Simulation summary

Compound	Space group	System	Method	Remark	Slope of the migration barrier with tensile biaxial strain in the (001) plane [meV/%]	Slope of the migration barrier with tensile strain under uniaxial stress along [100] (minimum over orientations) [meV/%]	Slope of the migration barrier with tensile strain under uniaxial stress along [100] (maximum over orientations) [meV/%]
wurtzite GaN	P63mc	Ti migration by the interstitial mechanism, path: the lowest for long-range travel within one plane, charge +3	HSE06	the supercell may bias an open shell's anisotropy; not checked against measurements	-44	-116	66
4H-SiC	-	vacancy-assisted diffusion of substitutional bismuth on silicon sites, path: the lowest for long-range travel within one plane, charge +1	r2SCAN	a rival form or path lies close; the supercell may bias an open shell's anisotropy; not checked against measurements	-337	-203	-30
beta-Si3N4	-	iron hopping between interstitial positions, path: the lowest for long-range travel along one line, charge +1	r2SCAN	the supercell may bias an open shell's anisotropy; not checked against measurements	-46	-42	12
alpha-quartz SiO2	-	vanadium hopping between interstitial positions, path: the lowest for long-range travel along one line, charge +2	r2SCAN	the supercell may bias an open shell's anisotropy; not checked against measurements	16	-30	34